Simulation summary

- bare, flat fcc Ir(100) surface, surface unit cell of area 118 Å²: LAK + Boltzmann transport (remark: the same calculation in r2SCAN missed its lab check) surface diffuseness 1 − p (0 = fully specular) 0.266, surface-scattering contribution to the resistivity–thickness product per surface, thick-film limit 2.00 μΩ cm nm, complement of the specularity parameter, 1 - p, before structural relaxation (0 for specular scattering) 0.286, Δρ·d per surface, thick-film limit, p = 0 7.51 μΩ cm nm
- Ta adatom on bcc W(100), one per surface cell, surface unit cell of area 161 Å²: LAK + Boltzmann transport (remark: the same calculation in r2SCAN missed its lab check; the bare face reconstructs in this cell) surface diffuseness 1 − p (0 = fully specular) 0.651, surface-scattering contribution to the resistivity–thickness product per surface, thick-film limit 14.92 μΩ cm nm, diffuse surface scattering cross section per defect 46.5 Å², increase in ρt over the clean surface, normalized to 1 defect per nm² 10.66 μΩ cm nm
- Al-terminated θ-CuAl2(110) with a flat, clean surface, cut with its top layer 1.35 Å above the next (Al) layer, termination variant 1, primitive surface cell: r²SCAN + Boltzmann transport (remark: this method missed its lab check on pure metals) surface diffuseness 1 − p (0 = fully specular) 0.391, Δρ·d per surface, thick-film limit, averaged over current directions 5.12 μΩ cm nm, (ρ − ρ_bulk)·d per surface of a thick film, current parallel to [001] 4.13 μΩ cm nm, (ρ − ρ_bulk)·d per surface of a thick film, current parallel to [1-10] 6.11 μΩ cm nm, complement of the specularity parameter, 1 - p, before structural relaxation (0 for specular scattering) 0.424, Δρ·d per surface, thick-film limit, p = 0 13.10 μΩ cm nm
- hcp Ru(11-20) roughened by a half-monolayer strip of its own atoms between two straight steps, steps about 14.1 Å apart, 120 Å² surface cell: PBEsol + Boltzmann transport (remark: the same calculation in r2SCAN missed its lab check) surface diffuseness 1 − p (0 = fully specular) 0.798, Δρ·d per surface, thick-film limit, averaged over current directions 6.17 μΩ cm nm, Δρ·d per surface (thick-film limit, current along [0001], parallel to the steps) 3.10 μΩ cm nm, Δρ·d per surface (thick-film limit, current along [1-100], across the steps) 9.23 μΩ cm nm
- face-centered cubic Cu(100) with randomly deposited, annealed N at an areal density of 4.9 atoms/nm², averaged over 2 configurations, surface cell area 102 Å²: LAK + Boltzmann transport (remark: the same calculation in r2SCAN missed its lab check; some of the deposited atoms didn't stay) surface diffuseness 1 − p (0 = fully specular) 0.631, surface-scattering contribution to the resistivity–thickness product per surface, thick-film limit 7.20 μΩ cm nm
- Si-terminated C54 TiSi2(010) with a flat, clean surface, cut with its top layer 0.72 Å above the next (Ti) layer, 163 Å² surface cell, with a the shortest axis and c the longest: LAK + Boltzmann transport (remark: the same calculation in r2SCAN missed its lab check on pure metals; the bare face reconstructs in this cell) surface diffuseness 1 − p (0 = fully specular) 0.446, Δρ·d per surface, thick-film limit, averaged over current directions 8.63 μΩ cm nm, (ρ − ρ_bulk)·d per surface of a thick film, current parallel to [100] 4.61 μΩ cm nm, (ρ − ρ_bulk)·d per surface of a thick film, current parallel to [001] 12.91 μΩ cm nm, complement of the specularity parameter, 1 - p, before structural relaxation (0 for specular scattering) 0.178, Δρ·d per surface, thick-film limit, p = 0 19.37 μΩ cm nm